Computed values

vdW-DF-cx gives ordered W0.75Mo0.25S2 in P-6m2, no. 187 an atomic volume of 17.7 Å³ per atom.